Calculated properties

At the DFT (r2SCAN) level, Gd3La13O24 [#5] shows a maximum phonon frequency of 544 cm-1, a highest zone-centre LO frequency of 538 cm-1, an average phonon frequency of 259 cm-1, a Debye temperature from the mean lattice vibrational frequency of 497 K, a max. phononic bandgap width of 65 cm-1 and a vibrational energy at 0 K of 48.1 meV per atom.

At the DFT (r2SCAN) level, Ag2SrSiSeS3 [#1] shows a maximum phonon frequency of 536 cm-1, a highest zone-centre LO frequency of 536 cm-1, an average phonon frequency of 182 cm-1, a Debye temperature from the mean lattice vibrational frequency of 350 K, a max. phononic bandgap width of 100 cm-1 and a vibrational energy at 0 K of 33.9 meV per atom.